[r²SCAN] Ca8IrGa2 [C2/m]: reflectivity at 450 nm = 53 %, reflectivity at 550 nm = 53 %, reflectivity at 633 nm = 56 %, reflectivity at 650 nm = 56 %
[r2SCAN+rVV10 shifted to the HSE06 gap] Na3PrNd2Te6 [C2/m, monoclinic]: long-wavelength refractive index = 2.65, electronic contribution to the dielectric constant = 7.03, refractive index at a wavelength of 589 nm = 3.06, zero-frequency electronic birefringence Δn(0) = 0.170, birefringence at 589 nm = 0.321, absorption threshold for vertical transitions at α = 1 μm⁻¹ = 2.65 eV
[r²SCAN] LaMgRhGe2 [I-4m2, tetragonal]: V_zz(La) = 1.85 ×10²¹ V/m², EFG asymmetry parameter η at the La site = 0.00, unsigned quadrupole coupling constant (QCC) of La = 9.21 MHz, position of the highest-frequency peak in the lanthanum NQR spectrum = 1.97 MHz, V_zz(Mg) = 0.19 ×10²¹ V/m², EFG asymmetry parameter η at the Mg site = 0.00
[r²SCAN] Sc3AsTe2 [C2/c, monoclinic]: partial DOS of Sc 3d states at E_F per eV and Sc atom = 1.05, partial DOS of As 4s states at E_F per eV and As atom = 0.003, partial DOS of As 4p states at E_F per eV and As atom = 0.050, partial DOS of Te 5s states at E_F per eV and Te atom = 0.005, partial DOS of Te 5p states at E_F per eV and Te atom = 0.065